Computed values

Compound; Symmetry; Method; Result
BaNaO4U; No. 107; r²SCAN+U shifted to the HSE06 gap; "refractive index perpendicular to the c axis at 589 nm 1.90; refractive index at 589 nm for light polarized along c 1.98"
BaFSbSe2; No. 129; r²SCAN+rVV10 shifted to the HSE06 gap; "refractive index perpendicular to the c axis at 589 nm 2.97; refractive index at 589 nm for light polarized along c 2.83"
Sc2Se6Tl2Zr; No. 12; r²SCAN+rVV10 shifted to the HSE06 gap; "n (λ = 589 nm, E nearly ⊥ bc) 3.37; refractive index nb at 589 nm 3.44; principal refractive index at 589 nm (axis inclined 8° to c) 3.49"
K3La3S8Zr; No. 166; r²SCAN+rVV10 shifted to the HSE06 gap; "refractive index perpendicular to the c axis at 589 nm 2.40; refractive index at 589 nm for light polarized along c 2.18"
CeCl6Pd; No. 2; r²SCAN+rVV10 shifted to the HSE06 gap; "refractive index at 589 nm for light polarized at 3° to b 2.56; n (λ = 589 nm, E nearly ⊥ bc) 2.65; principal refractive index at 589 nm (axis inclined 32° to c) 2.93"
CuH4LiRb2; No. 70; r²SCAN shifted to the HSE06 gap; "n (E ∥ a, λ = 589 nm) 1.95; refractive index nb at 589 nm 1.86; refractive index at 589 nm for light polarized along c 1.84"
Br8Hg2RbRu; No. 2; r²SCAN+rVV10 shifted to the HSE06 gap; "principal refractive index at 589 nm (axis inclined 54° to c) 2.12; refractive index at 589 nm in a direction 34° from the a axis 2.33; refractive index at 589 nm for light polarized at 49° to b 2.47"
Se5Tl5U; No. 12; r²SCAN+rVV10 shifted to the HSE06 gap; "refractive index at 589 nm in a direction 17° from the a axis 3.35; principal refractive index at 589 nm approximately along b* 3.41; principal refractive index at 589 nm (axis inclined 41° to c) 3.88"
AmO4Sr; No. 57; r²SCAN shifted to the HSE06 gap; "n (E ∥ a, λ = 589 nm) 2.45; refractive index nb at 589 nm 2.72; refractive index at 589 nm for light polarized along c 3.07"
BFeHO9P2Rb; No. 14; r²SCAN+U shifted to the HSE06 gap; "refractive index nb at 589 nm 1.64; n (E ∥ a, λ = 589 nm) 1.66; refractive index at 589 nm normal to the ab plane 1.68"
Sr2CmRuO6; P21/c; r²SCAN shifted to the HSE06 gap; "principal refractive index at 589 nm (axis inclined 13° to c) 2.65; refractive index nb at 589 nm 2.69; refractive index at 589 nm in a direction 21° from the a axis 2.80"
ordered Sr1.5Ca0.5Bi; No. 72; r²SCAN+rVV10 shifted to the HSE06 gap; "n (E ∥ a, λ = 589 nm) 2.98; refractive index nb at 589 nm 3.12; refractive index at 589 nm for light polarized along c 2.96"
KPaRb2Se4; No. 10; r²SCAN+rVV10 shifted to the HSE06 gap; "refractive index at 589 nm in a direction 53° from the a axis 2.14; refractive index nb at 589 nm 2.41; principal refractive index at 589 nm (axis inclined 36° to c) 2.43"
Cl8H2PuTl; No. 2; r²SCAN+rVV10 shifted to the HSE06 gap; "principal refractive index at 589 nm (axis inclined 48° to c) 2.00; refractive index at 589 nm in a direction 43° from the a axis 2.15; refractive index at 589 nm for light polarized at 31° to b 2.22"
Br8H2TlU; No. 2; r²SCAN+rVV10 shifted to the HSE06 gap; "principal refractive index at 589 nm (axis inclined 35° to c) 1.95; refractive index at 589 nm in a direction 33° from the a axis 2.01; principal refractive index at 589 nm approximately along b* 2.05"
AsBaBiO5; No. 2; r²SCAN shifted to the HSE06 gap; "principal refractive index at 589 nm (axis inclined 35° to c) 1.91; principal refractive index at 589 nm approximately along b* 1.93; refractive index at 589 nm in a direction 48° from the a axis 1.97"
GeN2OSi; No. 4; r²SCAN shifted to the HSE06 gap; "principal refractive index at 589 nm (axis inclined 28° to c) 1.79; refractive index at 589 nm in a direction 55° from the a axis 1.86; refractive index nb at 589 nm 1.88"
Rb2Mg2BiSb; P4mm; r²SCAN+rVV10 shifted to the HSE06 gap; "refractive index perpendicular to the c axis at 589 nm 3.41; refractive index at 589 nm for light polarized along c 3.35"
F4MnSn; No. 15; r²SCAN+U shifted to the HSE06 gap; "principal refractive index at 589 nm (axis inclined 32° to c) 1.79; refractive index nb at 589 nm 1.80; refractive index at 589 nm in a direction 11° from the a axis 1.80"
C8H12N2NiO4S2; No. 4; r²SCAN+rVV10 shifted to the HSE06 gap; "refractive index at 589 nm in a direction 38° from the a axis 1.66; refractive index nb at 589 nm 1.69; principal refractive index at 589 nm (axis inclined 39° to c) 1.77"
CeNa4Np3S8; No. 166; r²SCAN shifted to the HSE06 gap; "refractive index perpendicular to the c axis at 589 nm 2.98; refractive index at 589 nm for light polarized along c 2.31"
C9H5ClN2OS; No. 2; r²SCAN+rVV10 shifted to the HSE06 gap; "refractive index at 589 nm in a direction 39° from the a axis 1.63; refractive index at 589 nm for light polarized at 32° to b 1.91; refractive index at 589 nm in a direction 53° from the a axis 2.13"
NaNiO4Pd; No. 74; r²SCAN+U shifted to the HSE06 gap; "n (E ∥ a, λ = 589 nm) 2.85; refractive index nb at 589 nm 2.87; refractive index at 589 nm for light polarized along c 2.61"
AgF5K2; No. 15; r²SCAN shifted to the HSE06 gap; "n (λ = 589 nm, E nearly ⊥ bc) 1.66; principal refractive index at 589 nm approximately along b* 1.66; refractive index at 589 nm for light polarized along c 3.00"